DFT results

With r²SCAN+rVV10, we obtain for InGa4P3As2 in #160 (+1.5% uniaxial strain along [11-20]) an energy relative to the unstrained structure of 1.855 meV atom⁻¹ and an applied uniaxial stress (σ > 0 for tension) of 1.778 GPa.